DFT results

[r²SCAN ΔSCF on r²SCAN+rVV10 geometries] hydroxylated (0001) surface of wurtzite ZnO with 5.6 bridging OH groups per nm², surface Zn atom (bonded to 4 O, and to O of the adsorbate; 1.2 Å below the adsorbate-free surface's top heavy atom) beside reacted H2O2 (split into HO2 (on Zn) and H (on O)), coverage 0.92 per nm² (remark: the slab has an unscreened polarization field; other products may be lower): ΔBE_final(Zn 2p3/2) vs. substrate peak = 0.34 eV